Simulation summary

Q: What does r2SCAN meta-GGA give for the neutral silicon vacancy (5-fold site) in Sr$_2$Cu$_4$ZnSi$_3$ [P$\bar{4}$m2, no. 115] (30 atoms per supercell, pure elements as reference)?
A: The E$_{form}$ is 1.34 eV.

Task: estimate the DFT (PBEsol) result for neutral oxygen at an interstitial site in skutterudite EuFe$_4$P$_{12}$ (34 atoms per supercell, pure elements as reference).
Answer: E$_{form}$ -0.10 eV

Task: estimate the r2SCAN meta-GGA result for the neutral indium vacancy (site 2 of 2) in In$_3$Ga$_2$N$_5$ [Imm2, no. 44] (30 atoms per supercell, pure elements as reference).
Answer: E$_{form}$ 5.95 eV

Q: What does MACE-MPA-0 (machine-learned potential) give for neutral antisite arsenic on the indium sublattice in In$_2$GaBAs$_4$ [Pmm2, no. 25] (32 atoms per supercell, pure elements as reference)?
A: The E$_{form}$ is 0.93 eV.

Task: estimate the HSE06 hybrid DFT result for the neutral germanium vacancy in Ni$_5$GeAs [P4/mmm, no. 123] (28 atoms per supercell, pure elements as reference) (remark: doubtful: it includes the strain energy of another functional's geometry).
Answer: E$_{form}$ 2.79 eV

Task: estimate the HSE06 hybrid DFT result for a neutral Zn vacancy (6-fold site) in Zn13Al2 [R-3m] (30-atom cell, Al-rich) (remark: doubtful: it includes the strain energy of another functional's geometry).
Answer: E$_{form}$ 0.81 eV

Q: What does r2SCAN meta-GGA give for neutral antisite niobium on the palladium sublattice (site 2 of 5) in NbPd$_{14}$Au [P4/mmm, no. 123] (32 atoms per supercell, pure elements as reference)?
A: The E$_{form}$ is -1.28 eV.

Task: estimate the r2SCAN meta-GGA result for a neutral Be vacancy in BeZnTe2 [P-4m2] (32-atom cell, from the pure elements).
Answer: E$_{form}$ 2.28 eV

Task: estimate the PET-OMAD-S (machine-learned potential) result for neutral antisite molybdenum on the selenium sublattice (site 2 of 3) in Mo$_2$Se$_3$Te [P3m1, no. 156] (24 atoms per supercell, pure elements as reference) (remark: doubtful: it includes the strain energy of another functional's geometry).
Answer: E$_{form}$ 4.88 eV

Q: What does DFT (PBEsol) give for the neutral chromium vacancy (site 1 of 2) in Ag$_2$Cr$_3$TaS$_8$ [P2/m, no. 10] (28 atoms per supercell, pure elements as reference) (remark: not the ground state)?
A: The E$_{form}$ is 2.88 eV.

Q: What does PBEsol+D3 give for a neutral N interstitial in In2GaAl3N6 [Pm] (24-atom cell, from the pure elements) (remark: doubtful: it includes the strain energy of another functional's geometry)?
A: The E$_{form}$ is 3.13 eV.

Task: estimate the MACE-MPA-0 (machine-learned potential) result for a neutral Al vacancy in InGaAlN3 [P3m1] (24-atom cell, from the pure elements).
Answer: E$_{form}$ 8.46 eV

Task: estimate the OFR2 result for neutral antisite platinum on the molybdenum sublattice in MoPt$_3$ [P4/mmm, no. 123] (in the molybdenum-rich limit, using a cell of 36 atoms) (remark: doubtful: it includes the strain energy of another functional's geometry).
Answer: E$_{form}$ 1.04 eV

Task: estimate the r²SCAN+rVV10 result for neutral antisite boron on the arsenic sublattice (next to 2 Ga and 2 In) in InGa$_4$BAs$_6$ [P$\bar{4}$m2, no. 115] (24 atoms per supercell, pure elements as reference).
Answer: E$_{form}$ 2.65 eV

Q: What does DFT (PBEsol) give for neutral hydrogen at an interstitial site in Ni$_3$Au$_4$ [I4/mmm, no. 139] (in the nickel-rich limit, using a cell of 35 atoms)?
A: The E$_{form}$ is -0.20 eV.

Q: What does BEEF-vdW give for a neutral bismuth interstitial in Bi$_5$S$_8$ [F$\bar{4}$3m, no. 216] (in the bismuth-rich limit, using a cell of 26 atoms) (remark: doubtful: it includes the strain energy of another functional's geometry)?
A: The E$_{form}$ is -1.64 eV.

Task: estimate the r2SCAN meta-GGA result for the neutral silver vacancy (site 2 of 4) in Ag$_7$Cu$_2$ [C2/m, no. 12] (in the copper-rich limit, using a cell of 36 atoms).
Answer: E$_{form}$ 0.93 eV

Q: What does r2SCAN meta-GGA give for the neutral oxygen vacancy (6-fold site) in LiBa$_4$Ta$_3$O$_{12}$ [Im$\bar{3}$m, no. 229] (40 atoms per supercell, pure elements as reference)?
A: The E$_{form}$ is 6.82 eV.

Q: What does SevenNet-l3i5 (machine-learned potential) give for a neutral Zr interstitial in Zr2InGa2 [P4/mbm] (30-atom cell, from the pure elements)?
A: The E$_{form}$ is -0.61 eV.

Task: estimate the DFT (PBEsol) result for a neutral S interstitial in Sc6Se5S [C2/m] (36-atom cell, from the pure elements).
Answer: E$_{form}$ 1.95 eV

Task: estimate the r2SCAN meta-GGA result for the neutral magnesium vacancy (next to 8 Mg and 4 Pt) in Mg$_5$Pt$_2$ [P$\bar{1}$, no. 2] (in the platinum-rich limit, using a cell of 28 atoms).
Answer: E$_{form}$ 0.53 eV

Task: estimate the TM result for the neutral scandium vacancy (site 2 of 2) in Sc$_2$InN$_3$ [C2/c, no. 15] (36 atoms per supercell, pure elements as reference) (remark: doubtful: it includes the strain energy of another functional's geometry).
Answer: E$_{form}$ 9.31 eV

Task: estimate the HSE06 hybrid DFT result for the neutral tungsten vacancy (site 2 of 2) in W$_2$MoVSe$_8$ [Pmm2, no. 25] (24 atoms per supercell, pure elements as reference) (remark: doubtful: it includes the strain energy of another functional's geometry).
Answer: E$_{form}$ 5.66 eV

Task: estimate the BEEF-vdW result for a neutral C vacancy (next to 4 Nb and 2 Ti) in Ti3Nb3C2N4 [Pm] (24-atom cell, from the pure elements) (remark: doubtful: it includes the strain energy of another functional's geometry).
Answer: E$_{form}$ 0.31 eV

Q: What does HSE06 hybrid DFT give for the neutral carbon vacancy in LaScC [Pmmn, no. 59] (36 atoms per supercell, pure elements as reference) (remark: doubtful: it includes the strain energy of another functional's geometry)?
A: The E$_{form}$ is 1.35 eV.

Q: What does DFT-LDA give for neutral antisite gallium on the arsenic sublattice (site 1 of 4) in Ga$_6$AlAs$_7$ [C2, no. 5] (56 atoms per supercell, pure elements as reference) (remark: doubtful: it includes the strain energy of another functional's geometry)?
A: The E$_{form}$ is 2.15 eV.

Q: What does SevenNet-l3i5+D3(BJ) (machine-learned potential) give for the neutral sulfur vacancy (site 3 of 6) in Hf$_3$ZrS$_6$Se$_2$ [P3m1, no. 156] (48 atoms per supercell, pure elements as reference)?
A: The E$_{form}$ is 3.84 eV.

Task: estimate the r²SCAN+rVV10 result for a neutral Ta-on-Pd antisite in Ta2PdSe6 [C2/m] (45-atom cell, from the pure elements).
Answer: E$_{form}$ 0.73 eV

Q: What does optB88-vdW give for a neutral Mn vacancy in Cr5MnSi2 [P-4m2] (32-atom cell, from the pure elements) (remark: doubtful: it includes the strain energy of another functional's geometry)?
A: The E$_{form}$ is 2.00 eV.

Task: estimate the r2SCAN meta-GGA result for the neutral aluminum vacancy in Ir$_7$Al [Fm$\bar{3}$m, no. 225] (in the aluminum-rich limit, using a cell of 32 atoms) (remark: doubtful).
Answer: E$_{form}$ 3.27 eV

Task: estimate the DFT (PBEsol) result for a neutral Sn vacancy (site 1 of 2) in PbCdSn2Te4 [P2/m] (32-atom cell, from the pure elements) (remark: doubtful).
Answer: E$_{form}$ 0.97 eV

Q: What does DFT (PBEsol) give for the neutral carbon vacancy (site 2 of 3) in Hf$_5$TiC$_6$ [P$\bar{3}$m1, no. 164] (36 atoms per supercell, pure elements as reference)?
A: The E$_{form}$ is 0.75 eV.